We ran DFT-PBE on α-quartz SiO2 [P3121] and found that its heat of formation is -2.8 eV/atom. Measurements on it find a formation enthalpy of -910.94 kJ/mol (alpha, 298 K).
When As substituting for S (next to 1 Ca and 3 Cd) in CdHgCa2S4 [P3m1] (1 in 16) is calculated with PBE0@PBE, the calculated largest energy gap near the Fermi level is 1.641 eV, the calculated energy separation between the highest filled and lowest empty states is 1.641 eV, the net spin magnetisation per cell is 1 μB and the maximum atom-resolved spin moment is 0.274 μB.
We ran DFT-PBEsol on the (100) surface of ZrTiSn2 [Pmn21] (6.3 Å film) and found that its mean nearest-neighbour (NN) spacing is 2.803 angstrom, its film thickness (nucleus to nucleus) is 4.772 angstrom and its shortest nearest-neighbor distance is 2.724 angstrom.
When Hg4Cd4Se4TeS3 [Imm2, #44] is calculated with DFT-PBE, the volume is 30 Å3/atom.
We ran DFT-PBEsol on the (101) surface of HfWO4 [P4/mmm, #123] (11.5 Å slab) and found that its work function φ is 3.8 eV.
We ran SCAN on the (100) surface of GaAl4Sb5 [Imm2] (4.4 Å film) and found that its ionization potential is 5.3 eV.
When the (100) surface of SnPbGe2 [Pmn21, #31] (8.8 Å slab) is calculated with DFT (LDA) (remark: doubtful), the mean density of states in a window of roughly ±0.2 eV centred on E_F is 0.136 states/eV per atom.
We ran r²SCAN+rVV10 on the (11-20) surface of WC-type NbN [P-6m2] (8.8 Å film) and found that its work function φ is 4.2 eV. In the lab, NbN (phase not stated) shows a work function of 3.92 eV.